Computed values

compound & space group & case & functional & surface energy [J/m2] \\
\hline
(100)-oriented CaRhSi surface & No. 129 & thickness t = 4.1 Å & DFT-PBEsol & 1.33 \\